Calculated properties

DFT-HSE06 gives nitrogen on the oxygen site in an amorphous HfO2/amorphous SiO2 stack between TiN(001) electrodes with 1.7 excess oxygen atoms per nm² (7.2 Å from the electrode's outer plane at interface 1 (with the amorphous HfO2), in the amorphous HfO2, at a site bonded to 3 Hf, 8.6×10¹³ per cm²) (remark: one site in one model) a Bader charge transfer from defect to electrode, in electrons gained by the electrode of -0.52, a shortest bond distance from the N atom, to a neighboring Hf of 1.970 angstrom and a QTAIM atomic charge of N of -1.74 e. DFT-r2SCAN gives Ti_Hf in the Ru(0001)/a-HfO2/Ru(0001) stack (2.8 Å from the outermost atomic plane of the electrode at interface 1, coordinated by 5 O and 3 Ru, 10.5×10¹³ cm⁻²) (remark: one site in one model) a Bader charge transfer from defect to electrode, in electrons gained by the electrode of -0.09, a shortest bond distance from the Ti atom, to a neighboring O of 1.810 angstrom and a QTAIM atomic charge of Ti of 2.06 e. DFT-r2SCAN gives F on O's site in a stack of amorphous Al2O3 between Ru(0001) electrodes (4.3 Å from the electrode's outer plane at interface 1, in the amorphous Al2O3, at a site bonded to 3 Al, 10.5×10¹³ per cm²) (remark: one site in one model; another charge is nearly as low) a Bader charge transfer from defect to electrode, in electrons gained by the electrode of 0.50, a QTAIM atomic charge of F of -0.92 e and a shortest bond distance from the F atom, to a neighboring Al of 1.850 angstrom.